First-principles data

formula; space group; system; functional; remark; result
α-cristobalite SiO2(101) with a single-silanol density of 4.9 nm⁻²; -; "band of the Si-O stretch of OH bonded to Si (mixed with the bend of OH bonded to Si; the lower in wavenumber of 2 such; 2 modes per cell) at the reacting site after the step O-H* + SiMe3(OEt) → O-SiMe2(OEt)* + CH4, computational cell 1.6 nm² in area"; PBEsol; "such values missed their lab check in r2SCAN+rVV10; the product may have lower forms"; ω_harm (intensity-weighted mean) 912 cm^-1
hafnium dioxide; Pca21, no. 29; F_O-Mg_Hf pair, 0 charge state, spin-1/2, at the O site with 3 Hf neighbors at an average distance of 2.10 Å, near-C1 symmetry; DD-PBE0 on HSE06 geometries; "this charge is never the stable one; the electron may be partly the host's own"; "N↑ − N↓ summed over all F atoms 0.00 electrons; N↑ − N↓ summed over all Hf atoms -0.02 electrons; N↑ − N↓ summed over all Mg atoms -0.01 electrons; N↑ − N↓ summed over all O atoms 1.03 electrons"